Simulation summary

compound	space group	theory	V/N [A^3/atom]
Mo1 N6 W5	Pmm2, No. 25	PET-OMAD-S (machine-learned potential)	10.1